Calculated properties

PbSnPo₂ (R3̄m), (112̄0) surface plane, 9.2 Å thick layer by DFT-PBEsol -> electron affinity 4.09 eV
TiPd₃ (I4/mmm), cadmium-for-palladium substitution (site 2 of 2), 1 out of 24 by DFT-HSE06 -> density of states within about 0.4 eV of the Fermi level 0.317 states/eV per atom
Ta₂SnO₆ (C2/m), (110) surface plane, 7.1 Å thick layer by DFT-r2SCAN -> ionization energy 5.89 eV
In2NAs (Pmc21), (110) surface, 13.5 Å film by BEEF-vdW -> electron affinity 4.84 eV
Ni₂HfGe₂ (I4/mmm), (100) surface plane, 5.7 Å thick layer by r2SCAN+rVV10 (remark: doubtful) -> density of states within about 0.2 eV of the Fermi level 0.659 states/eV per atom
Sr3Pd2As3 (P21/m), neutral As-on-Pd antisite, 32-atom cell by OFR2 -> density of states within about 0.4 eV of the Fermi level 0.325 states/eV per atom
orthorhombic silicon diselenide, iridium-for-silicon substitution, 1 out of 12 by rVV10 -> net spin moment of the cell 1 μB, largest spin moment on one atom 0.388 μB
Tl₂HgSiTe₄ (I4̄2m), neutral vacancy on the mercury sublattice, 32-site supercell, all Δμ = 0 relative to the elemental phases by r2SCAN+rVV10 -> defect formation energy 1.70 eV
L12 Fe₃Ge, zinc-for-germanium substitution, 25% Zn doping by HSEsol -> density of states within about 0.4 eV of the Fermi level 0.396 states/eV per atom, spin polarisation near the Fermi level -33.60 %, net spin moment of the cell 32.51 μB, largest spin moment on one atom 2.902 μB
Sc₃Pd₂ (P4/mbm) by MS1 (remark: doubtful: it includes the strain energy of another functional's geometry) -> energy of formation -0.77 eV/atom
NbVMo₂ (Fm3̄m), neutral antisite molybdenum on the niobium sublattice, 32-site supercell, all Δμ = 0 relative to the elemental phases by r2SCAN+SOC -> defect formation energy -0.08 eV
IrAlF6 (R-3), (10-10) surface, 7.1 Å film by vdW-DF2 -> electron affinity 6.97 eV
ZnTe (F-43m), Pt substituting for Zn, 1 in 16 by DFT-HSE06 (remark: doubtful) -> net spin moment of the cell 0.250 μB, largest spin moment on one atom 0.081 μB
hexagonal HoH₃O₃, (0001) surface plane, 3.5 Å thick layer by DFT-PBEsol -> electron affinity 3.27 eV
Ba₃Sr₃SnPb₂Ge₃ (C2) by DFT-r2SCAN -> volume 35.0 Å³/atom
Co₈Sn (I4/mmm), (100) surface plane, 11.3 Å thick layer by DFT-HSE06 (remark: doubtful: the run may have ended in a false, metastable or unconverged electronic or spin state) -> density of states within about 0.2 eV of the Fermi level 0.230 states/eV per atom, spin polarisation near the Fermi level -3.17 %, largest spin moment on one atom 2.222 μB
CaSn₂O₃ (Pnma), two-dimensional crystal, 2L by rVV10 -> calculated band gap 1.78 eV
AgZn2MnS4 (I-42m), In substituting for Zn, 1 in 8 by DFT-HSE06 -> density of states within about 0.4 eV of the Fermi level 0.221 states/eV per atom, spin polarisation near the Fermi level 96.15 %, net spin moment of the cell 17 μB, largest spin moment on one atom 4.317 μB
MnIr₄ (I4/m), (110) surface plane, 8.5 Å thick layer by SevenNet-l3i5 (machine-learned potential) (remark: not the ground state) -> surface energy 2.59 J/m2
Au₈Ga₂Sb (C2/m) by MACE-MPA-0 (machine-learned potential) -> bulk modulus 92 GPa
Mg₆STe₅ (C2/m) by DFT-PBEsol (remark: doubtful) -> hole mass (harmonic mean over directions) 0.517 m_e
Ag3MnP2O8 (P-1), neutral O interstitial, 42-atom cell by DFT-HSE06 (remark: doubtful: the run may have ended in a false, metastable or unconverged electronic or spin state) -> net spin moment of the cell 14 μB
LiHfZrN₃ (C2/m) by GW (G0W0@PBEsol) -> calculated band gap 2.56 eV
Hf₂Ta₂Te₃SSe₄ (Cm) by DFT (LDA) -> density of states within about 0.4 eV of the Fermi level 0.440 states/eV per atom
GaBi₂ (I4/mmm), (100) surface plane, 9.3 Å thick layer by DFT-HSE06 -> work function 4.13 eV
FePt₂Ni (I4̄m2) by DFT-PBEsol -> elastic constant C12 217.4 GPa, elastic constant C13 196.6 GPa, elastic constant C33 346.6 GPa, elastic constant C44 113.3 GPa, largest spin moment on one atom 3.042 μB, Poisson's ratio (Hill average) 0.339
ordered Hg₀.₂₅Zn₀.₇₅S (Pm), neutral native sulfur interstitial, 32 atoms/cell by DFT-HSE06 -> largest shift of a host atom 1.153 Å
Zr₆CoIn₂ (P6̄2m) by DFT-r2SCAN -> density of states within about 0.4 eV of the Fermi level 1.070 states/eV per atom
Rb2ReBr6 (Fm-3m), (111) surface, 12.1 Å film by DFT-PBEsol (remark: not the ground state) -> largest spin moment on one atom 2.031 μB
Ir₄CuAl₅ (P4/mmm), (110) surface plane, 6.3 Å thick layer by DFT-r2SCAN -> density of states within about 0.2 eV of the Fermi level 0.472 states/eV per atom
Rb₂SnBr₅Cl (I4mm) by DFT-HSE06 -> mean electron mass 0.42 m_e
FeCoNiAu₃ (Pm) by DFT-PBEsol -> lattice constant a 3.527 Å, lattice constant b 4.024 Å, lattice constant c 6.186 Å, density 15.09 g/cm³, mean distance to the nearest neighbour 2.549 Å, mean distance from Ni to its 12 nearest neighbours 2.739 Å